First-principles data

crystal  space group  theory  remark  result
AuIrSe₂  No. 166  LDA  -  hole mass (harmonic mean over directions) 0.690 m_e
AuF  No. 141  PBEsol  -  hole mass (harmonic mean over directions) 0.509 m_e; shear modulus (Hill average) 8.22 GPa; Young's modulus (Hill average) 22.33 GPa; elastic constant C11 30.19 GPa; elastic constant C12 21.58 GPa
Ca₂ZnO₂Br₂  No. 12  r²SCAN+D3(BJ)-ATM  doubtful  hole mass (harmonic mean over directions) 1.359 m_e
CsNaLi2Te2  P4mm  r2SCAN  -  hole mass (harmonic mean over directions) 0.793 m_e
KCaSb  No. 129  r2SCAN  doubtful  hole mass (harmonic mean over directions) 2.252 m_e
CsAg₂RhCl₆  No. 148  PBEsol  doubtful  hole mass (harmonic mean over directions) 2.220 m_e
YAsO₂S  No. 156  PBEsol  -  hole mass (harmonic mean over directions) 0.753 m_e
MgInAlSeS₃  No. 1  PBEsol  doubtful  hole mass (harmonic mean over directions) 1.239 m_e
ScAlSi₂O₇  No. 5  r2SCAN  -  hole mass (harmonic mean over directions) 2.498 m_e
K₂Ca₂AsP  No. 115  PBEsol+SOC  doubtful  hole mass (harmonic mean over directions) 1.302 m_e
TlSbBr₆  No. 12  PBEsol  doubtful  hole mass (harmonic mean over directions) 0.985 m_e
Ba2SrW2O9  R-3m  SOGGA11  doubtful  hole mass (harmonic mean over directions) 1.776 m_e
KNaCdS₂  No. 119  PBEsol  -  hole mass (harmonic mean over directions) 0.636 m_e; elastic constant C11 56.37 GPa; elastic constant C12 12.13 GPa; elastic constant C13 10.12 GPa; elastic constant C33 38.26 GPa
LiHfPtAl  No. 216  WC  -  hole mass (harmonic mean over directions) 0.784 m_e
LiInO₂  No. 166  TM  doubtful  hole mass (harmonic mean over directions) 1.107 m_e
AlSb2O4Br  P4/mmm  PBEsol  -  hole mass (harmonic mean over directions) 0.632 m_e; median energy of the optical transitions 5.473 eV